We ran PBE with saddles on Cu–0.15% Y with a grain size of 60 nm and Σ5(100) twist grain boundaries and found that its activation energy of the metal in the covered boundary is 1.03 eV, its solute left in the grains is 0.029 at%, its segregation energy is -1.48 eV and its log10 of the lifetime in hours is 3.36.